Task: estimate the mTASK result for Al5 As4 Sb1 (Imm2, orthorhombic).
Answer: theoretical band gap 1.99 eV

Task: estimate the N12-SX result for a (110)-oriented Mg1 O3 V1 surface (Cmcm, orthorhombic) (9.3 Å thick film).
Answer: theoretical band gap 3.33 eV